SiICH3 on tetragonal MoSi2(112) with Si termination / rev-vdW-DF2 / net Bader charge on the adsorbate 0.05 e / work function change on adsorption (one adsorbate per 1.24 nm²) 0.04 eV / highest harmonic wavenumber of the adsorbate 3025 cm-1